{"formula": "amorphous oxide of In and Ga in the atomic ratio 2:1", "case": "In atom (neighbours O at 2.11, 2.20, 2.38, 2.39, 2.48 and 2.60 Å; H at 1.75 Å; nearest metal In at 3.06 Å; 1.75 Å from the defect) at interstitial H (charge -1; as H on metal; nearest metals In at 1.7 Å, Ga at 2.6 Å, In at 2.8 Å, In at 3.0 Å and In at 3.4 Å)", "xc": "r2SCAN ΔSCF", "remark": "not checked against measurements; a learned potential made the glass; usually not the lowest form at this charge; includes a lasting rearrangement of the glass; without the cell's charged background, about 0.2 eV higher per unit of positive charge", "In 3d core-level binding energy shift relative to the In average in the defect-free film [eV]": 0.06}